DFT-PBEsol gives molybdenum substituting for nickel in nickel(II) aluminate spinel (1 of 4 replaced) a D(E) averaged from about 0.4 eV below to about 0.4 eV above EF of 0.398 states/eV per atom, a degree of spin polarisation around EF of -91.90 % and a net magnetic moment of the simulation cell (spin only) of 6 μB. r2SCAN+rVV10 predicts that a neutral native zirconium interstitial in Co1 Ge2 Sc1 Zr1 (space group C2/m) (30 atoms per supercell) has a D(E) averaged from about 0.4 eV below to about 0.4 eV above EF of 0.529 states/eV per atom. DFT-r2SCAN gives a neutral Si vacancy (site 2 of 2) in Fe2AlSi (space group Pm-3m) (32-atom cell) a D(E) averaged from about 0.4 eV below to about 0.4 eV above EF of 0.432 states/eV per atom, a degree of spin polarisation around EF of -41.09 %, a net magnetic moment of the simulation cell (spin only) of 8.548 μB and a max. atomic spin moment ms of 1.462 μB. DFT-r2SCAN gives Ag1 Al4 Co4 Cu3 Ni4 (space group Immm) a D(E) averaged from about 0.4 eV below to about 0.4 eV above EF of 0.631 states/eV per atom, a degree of spin polarisation around EF of -49.13 % and a max. atomic spin moment ms of 1.199 μB. DFT-HSE06 gives manganese substituting for niobium (7-fold site) in Nb5 Te4 (space group I4/m) (1 of 15 replaced) a D(E) averaged from about 0.4 eV below to about 0.4 eV above EF of 0.286 states/eV per atom, a degree of spin polarisation around EF of -15.95 %, a net magnetic moment of the simulation cell (spin only) of 3.067 μB and a max. atomic spin moment ms of 4.385 μB. DFT-r2SCAN predicts that a neutral V vacancy in LaVO3 (space group R-3c) (30-atom cell) (remark: not the ground state) has a D(E) averaged from about 0.4 eV below to about 0.4 eV above EF of 0.289 states/eV per atom, a degree of spin polarisation around EF of 99.82 %, a net magnetic moment of the simulation cell (spin only) of 7 μB and a max. atomic spin moment ms of 1.394 μB. PBEsol+SOC gives Cu4PdO8 (space group F-43m) (remark: doubtful) a D(E) averaged from about 0.4 eV below to about 0.4 eV above EF of 1.083 states/eV per atom and a max. atomic spin moment ms of 0.000 μB. BEEF-vdW gives Co1 Mn4 Ni1 Pd2 (space group I4/mmm) a D(E) averaged from about 0.4 eV below to about 0.4 eV above EF of 0.489 states/eV per atom, a degree of spin polarisation around EF of -15.37 % and a max. atomic spin moment ms of 3.664 μB. DFT-r2SCAN gives Al2 Co6 Mg3 Si1 (space group Immm) a D(E) averaged from about 0.4 eV below to about 0.4 eV above EF of 0.421 states/eV per atom, a modulus of rigidity (Hill average) of 114.7 GPa, a Young's modulus E in the Hill approximation of 278.4 GPa, an alloy formation enthalpy from the Fm-3m parent compounds Co2MgSi and Co2MgAl of -21.22 meV atom⁻¹, a VRH Poisson's ratio of 0.213 and a longitudinal wave speed cL in a polycrystal of 7.263 km s⁻¹. DFT-r2SCAN predicts that fluorine substituting for oxygen (4-fold site) in Cu3 Fe1 O6 (space group Cmmm) (1 of 18 replaced) (remark: not the ground state; doubtful) has a D(E) averaged from about 0.4 eV below to about 0.4 eV above EF of 0.290 states/eV per atom, a degree of spin polarisation around EF of -43.04 % and a net magnetic moment of the simulation cell (spin only) of 20 μB. DFT-r2SCAN gives a neutral H interstitial in Be12Pd (space group I4/mmm) (52-atom cell) a D(E) averaged from about 0.4 eV below to about 0.4 eV above EF of 0.144 states/eV per atom. DFT-HSE06 gives a neutral Rh-on-In antisite in Ir3RhIn4 (space group I4/mmm) (32-atom cell) a D(E) averaged from about 0.4 eV below to about 0.4 eV above EF of 0.371 states/eV per atom. DFT-HSE06 predicts that a neutral zirconium-site vacancy (11-fold site) in Al2 P1 Zr6 (space group P-62m) (27 atoms per supercell) has a D(E) averaged from about 0.4 eV below to about 0.4 eV above EF of 0.629 states/eV per atom. DFT-PBEsol predicts that manganese substituting for iridium in Ca2 In1 Ir1 N1 (space group P4/mmm) (1 of 6 replaced) has a D(E) averaged from about 0.4 eV below to about 0.4 eV above EF of 0.455 states/eV per atom, a degree of spin polarisation around EF of -3.50 % and a max. atomic spin moment ms of 1.353 μB. DFT-r2SCAN gives V substituting for Hf in ScHfN2 (space group P4/mmm) (1 in 8) (remark: doubtful) a D(E) averaged from about 0.4 eV below to about 0.4 eV above EF of 0.195 states/eV per atom, a net magnetic moment of the simulation cell (spin only) of 2.541 μB and a max. atomic spin moment ms of 1.956 μB. DFT-PBEsol gives vanadium substituting for chromium in Ag1 Cr4 S8 Zn1 (space group F-43m) (x_V = 25%) a D(E) averaged from about 0.4 eV below to about 0.4 eV above EF of 0.413 states/eV per atom, a degree of spin polarisation around EF of 88.33 %, a net magnetic moment of the simulation cell (spin only) of 9.988 μB and a max. atomic spin moment ms of 2.686 μB. DFT-r2SCAN gives iron substituting for platinum (next to 3 Hf, 1 In and 8 Pt) in Hf1 In1 Pt4 (space group P21/m) (1 of 16 replaced) a D(E) averaged from about 0.4 eV below to about 0.4 eV above EF of 0.322 states/eV per atom, a degree of spin polarisation around EF of -20.27 %, a net magnetic moment of the simulation cell (spin only) of 3.307 μB and a max. atomic spin moment ms of 3.113 μB. optB88-vdW gives titanium substituting for zirconium (14-fold site) in Al1 N1 Zr3 (space group Cmcm) (1 of 18 replaced) a D(E) averaged from about 0.4 eV below to about 0.4 eV above EF of 0.650 states/eV per atom. DFT (LDA) predicts that cadmium substituting for aluminum in Al1 Co3 Sc2 (space group R-3m) (1 of 4 replaced) has a D(E) averaged from about 0.4 eV below to about 0.4 eV above EF of 1.273 states/eV per atom. DFT-r2SCAN gives Cu1 Ga5 O8 (space group F-43m) a D(E) averaged from about 0.4 eV below to about 0.4 eV above EF of 0.460 states/eV per atom, a degree of spin polarisation around EF of -14.81 % and a max. atomic spin moment ms of 0.080 μB. DFT-PBEsol predicts that Sc substituting for Y in Mg3Y2Cu (space group R-3m) (1 in 8) has a D(E) averaged from about 0.4 eV below to about 0.4 eV above EF of 0.983 states/eV per atom. rev-vdW-DF2 predicts that Ca2 Ni4 P3 Zn1 (space group P-4m2) has a D(E) averaged from about 0.4 eV below to about 0.4 eV above EF of 0.534 states/eV per atom. DFT-PBEsol gives scandium substituting for titanium in Ag2 Cu1 S4 Ti1 (space group I-42m) (1 of 4 replaced) a D(E) averaged from about 0.4 eV below to about 0.4 eV above EF of 0.611 states/eV per atom. DFT (LDA) gives VRuRhZn (space group F-43m) a D(E) averaged from about 0.4 eV below to about 0.4 eV above EF of 0.510 states/eV per atom.